DFT results

| Formula | Case | Theory | Remark | Reaction threshold energy from thermochemistry at 0 K [eV] |
|---|---|---|---|---|
| gas-phase dissociative ionization e⁻ + Zr(NH2)(NMe2) → Zr(NH2)⁺ + NMe2 + 2 e⁻ | - | B2GP-PLYP-D3(BJ)//ωB97X-D3(BJ) | not checked against measurements; a ground state's spin is unsure | 9.87 |
| Cl⁻ + SCl⁺ ion-pair channel of gas-phase SCl$_{2}$ under electron impact | - | B2GP-PLYP-D3(BJ)//ωB97X-D3(BJ) | not checked against measurements | 8.47 |
| the gas-phase dissociative ionization e⁻ + Htfac → CF3C(OH)CHCO + CH3⁺ + 2 e⁻ | parent molecule: trifluoroacetylacetone (enol) | ωB97M-V//ωB97X-D3(BJ) | - | 13.62 |
| gas-phase dissociative electron attachment e⁻ + GeH2(NCMe) → GeH2⁻ + MeCN | NCMe: acetonitrile | ωB97M-V//ωB97X-D3(BJ) | not checked against measurements | -0.38 |
| MoI$_{2}$⁺ + I + 2e⁻ channel in electron ionization of gaseous MoI$_{3}$ | - | ωB97M-V//ωB97X-D3(BJ) | not checked against measurements; includes a large, rough spin-orbit shift | 10.71 |
| SnHF⁺ + F + 2e⁻ channel in electron ionization of gaseous SnHF$_{2}$ | - | PBE0-D3(BJ)//ωB97X-D3(BJ) | not checked against measurements | 12.75 |
| gas-phase dissociative electron attachment e⁻ + dioxane → C4H7O2⁻ (SMILES [CH]1COCCO1) + H | parent molecule: 1,4-dioxane | ωB97M-V//ωB97X-D3(BJ) | not checked against measurements | 3.75 |
| the gas-phase dissociative electron attachment e⁻ + TaCl4(OCH2CF3) → TaCl4⁻ + OCH2CF3 | - | r²SCAN-D4//ωB97X-D3(BJ) | not checked against measurements; a ground state's spin is unsure | 2.29 |